## K2PbO2 (P-1, #2), N_O (site 1 of 4), 1 out of 16
r²SCAN results
net μ_spin per cell: 1 Bohr magnetons
largest on-site spin moment: 0.793 Bohr magnetons

## V3Ru2Fe2, (0001) thin film, ~12 Å thick, indexed on the ordered crystal's axes, outermost Fe replaced by Co
r²SCAN results
remark: doubtful
total magnetic moment per atom: 0.1 Bohr magnetons per atom

## Ti5W (Cmmm, #65)
HSE06 results
volume per atom: 17 Å3/atom

## YCuSi3 (P2/m, #10)
PET-MAD-S 1.6 (machine-learned potential) results
incompressibility: 100 GPa